{"formula": "CsTa(PO4)2", "sg": "C2/m", "xc": "HSE06", "volume [Å³ per atom]": 17.4}